formula, symmetry, case, expt., theory, remark, result
Sc6Al4N3, "Cmcm, no. 63", -, -, r²SCAN, -, ρ_calc 3.46 g/cc; formation energy ΔE_cp relative to the most competing phases 109 meV/atom; cohesive energy E_c 5.25 eV/atom; DOS(E_F) 0.40 per eV per atom
InSe, "Pnnm, no. 58", -, InSe (phase not stated): formation enthalpy = -118 kJ/mol (298.15 K), r2SCAN+rVV10, -, heat of formation -0.64 eV/atom
Cu2MoO4, "R-3, no. 148", -, -, r2SCAN+U, -, ρ_calc 4.77 g/cc; formation energy ΔE_cp relative to the most competing phases 85 meV/atom
LaV3O9, P21/m, -, -, r²SCAN, -, cell volume per atom 13.3 Å³ per atom
Na5YSb4Te10, "I41/a, no. 88", -, -, r²SCAN, -, magnetic moment per atom 0.00 Bohr magnetons per atom
ThCoGaH2, "P63/mmc, no. 194", -, -, GGA-PBEsol, -, shear modulus G 35 GPa; elastic modulus 98 GPa
LiCu2P, "P-3m1, no. 164", "(10-10) slab, slab: large", -, r²SCAN, -, r²SCAN adsorption energy of H -0.34 eV
Ge(SO3)(SeO3), "P213, no. 198", (100) slab, -, r2SCAN+rVV10, -, E_vac − E_VBM 7.79 eV
Ca7Cu8MgO16, "P-4m2, no. 115", -, -, HSE, -, ρ_calc 4.75 g/cc; formation energy ΔE_cp relative to the most competing phases 39 meV/atom
Ta2ReAu, P4/nmm, -, -, r²SCAN, -, heat of formation -0.27 eV/atom
Ti2TaMoC4, "I-4m2, no. 119", -, -, r²SCAN, -, cell volume per atom 10.4 Å³ per atom
HfNi8InGa6, Pm-3m, (110) surface, -, RPBE, relaxed again to a volume 8% larger than its try's, adsorption energy of atomic carbon at the GGA-RPBE level 2.29 eV